DFT results

Ta2Si (I4/mcm), Pd substituting for Si, 1 in 8 by PBEsol → density of states within about 0.4 eV of the Fermi level 0.602 states/eV per atom